Calculated properties

An ordered monolayer of the phosphonic acid C6H2F5O3P (R-PO(OH)2 → RPO3H* + H*, R = pentafluorophenyl, H* on a surface anion) on adsorbate-free monoclinic WO<sub>3</sub>(001) surface (Γ = 3.69 molecules nm⁻², 2/cell) was studied in rev-vdW-DF2 (remark: this kind of calculation missed its lab check; protons moved, so the layer isn't quite the equation's product), where its d<sub>SAM</sub> (top uncoated-surface atom to top adsorbate atom, excl. H) equals 6.3 Å.
Within binary-encounter-Bethe (BEB) theory on Hartree-Fock orbitals with an ωB97M-V threshold, gaseous SbCl2(NEtMe) (name: dichloro(ethylmethylamido)antimony) (remark: not checked against measurements) is found to have a Maxwellian EII rate coefficient at kT_e = 2 eV of 5e-16 m³/s, a Maxwellian EII rate coefficient at kT_e = 3 eV of 4e-15 m³/s, a Maxwellian EII rate coefficient at kT_e = 5 eV of 2.6e-14 m³/s and a Maxwellian EII rate coefficient at kT_e = 10 eV of 1.4e-13 m³/s.
the gas-phase reaction SiBr<sub>3</sub>NH<sub>2</sub> + NH<sub>3</sub> → SiBr<sub>2</sub>(NH<sub>2</sub>)<sub>2</sub> + HBr was studied in transition-state theory with Eckart tunneling on ωB97M-V//ωB97X-D3(BJ) (remark: this method missed its lab check on rates), where its log10 P<sub>rxn</sub> (per collision, T = 100 °C, high-pressure limit) equals -7.6, its log10 P<sub>rxn</sub> (per collision, T = 200 °C, high-pressure limit) equals -7.2, its log10 P<sub>rxn</sub> (per collision, T = 300 °C, high-pressure limit) equals -6.8 and its log10 P<sub>rxn</sub> (per collision, T = 400 °C, high-pressure limit) equals -6.6.
Within r2SCAN with HSE06 band edges + a hydrogenic model with r2SCAN's band mass, beryllium at the aluminum position in ordered Ga<sub>0.875</sub>Al<sub>0.125</sub>As (space group F-43m) (ordered alloy, under the most favorable growth conditions for the defect, Δμ_Be = -0.1 eV and Δμ_Al = -0.94 eV relative to the elemental phases) (remark: not checked against measurements) is found to have a formation energy E<sub>f</sub> of the defect with charge 0 for a Fermi level at the top of the valence band of 0.48 eV.
Within ωB97M-V//ωB97X-D3(BJ), the product complex of the gas-phase ligand exchange SiHCl3 + Ga(CH3)3 → SiHCl2CH3 + Ga(CH3)2Cl (singlet) (remark: not checked against measurements) is found to have a ΔH(298 K) relative to separated reactants of -101.1 kJ mol⁻¹.
An O atom (bonded to 1 Ga and 2 Zn at 1.82 to 1.92 Å) in amorphous Ga-Zn oxide (Ga:Zn = 1:2) (defect-free, quenched sample 7) was studied in LAK on r2SCAN geometries (remark: such values missed their lab check; a learned potential made the glass), where its C_Q(¹⁷O) equals 5.24 MHz.
Within DFT-r2SCAN, an O atom (bonded to 3 In and 1 Zn; 3.01 Å from the defect) at an O vacancy (charge 0; the missing O was bonded to 2 In, 1 Ga and 1 Zn; nearest metals Ga at 1.5 Å, In at 2.1 Å, In at 2.6 Å, Zn at 2.9 Å and Zn at 3.0 Å) in amorphous In-Ga-Zn-O (In:Ga:Zn = 3:2:1) (remark: such values missed their lab check; a learned potential made the glass; the sign means little, as η is near 1) is found to have a C_Q(¹⁷O) of 2.87 MHz and an EFG tensor asymmetry of 0.91.
An O atom (bonded to 3 Ga; 3.97 Å from the defect) at an O vacancy (charge +2; the missing O was bonded to 1 In and 2 Zn; nearest metals Zn at 2.0 Å, In at 2.2 Å, Zn at 2.4 Å, Ga at 2.7 Å and Ga at 2.7 Å) in amorphous InGaZnO<sub>4</sub> was studied in DFT-r2SCAN (remark: not checked against measurements; a learned potential made the glass; without the cell's charged background, about 0.2 eV higher per unit of positive charge; with the core hole its sign may differ), where its initial-state O 1s core-level binding energy shift relative to the O average in the defect-free film equals 0.70 eV and its O 1s binding energy shift without final-state effects, relative to the same atom in the absence of the defect equals -0.19 eV.